Calculated properties

formula; symmetry; system; functional; remark; result
Cl₃CuMn; No. 12; temperature: 300; Boltzmann equation in r2SCAN+U+rVV10; without scattering by spins; "directionally averaged lattice thermal conductivity κ_lat at 300 K from r2SCAN+U with van der Waals corrections 1.41 W/m·K; κ_lat along the lowest-conductivity axis (T = 300 K, BTE, r²SCAN+U) 0.67 W/m·K; ratio of maximum to minimum directional lattice thermal conductivity at 300 K from the Boltzmann transport equation with r2SCAN+U 2.70"
Ge₂O₆Ti; No. 136; temperature: 300; Boltzmann equation in r2SCAN+U+rVV10; -; "directionally averaged lattice thermal conductivity κ_lat at 300 K from r2SCAN+U with van der Waals corrections 21.2 W/m·K; κ_lat along the lowest-conductivity axis (T = 300 K, BTE, r²SCAN+U) 19.43 W/m·K; ratio of maximum to minimum directional lattice thermal conductivity at 300 K from the Boltzmann transport equation with r2SCAN+U 1.28; average phonon linewidth-to-frequency ratio at 300 K from the Boltzmann transport equation with r2SCAN+U 1.39 %; wave-like tunneling fraction of the lattice thermal conductivity at 300 K from the Boltzmann transport equation with r2SCAN+U 3.30 %"